formula; method; remark; hole barrier [eV]
amorphous La1O1.29N0.14 on 4H-SiC; r2SCAN with hybrid band edges; a learned potential made the glass; 0.559
Al₀.₉Zr₀.₁O₁.₁₃N₀.₂₈ on top of GaN; r2SCAN with hybrid band edges; a learned potential made the glass; 0.651
Al₀.₉Y₀.₁O₀.₉₁N₀.₃₉ on top of GaN; r2SCAN with hybrid band edges; a learned potential made the glass; 0.288
SiO₂–Y₃Co interface; r2SCAN with HSE06 band edges; "a learned potential made the glass; doubtful"; 6.027